Within r²SCAN, the F interstitial (F_i) in elemental rhodium (Rh) in Fm-3m (most favorable position, F 4-fold coordinated by Rh) is found to have a shortest fluorine-rhodium distance of 1.99 Å and a F offset from the nearest ideal Rh position of 1.65 Å.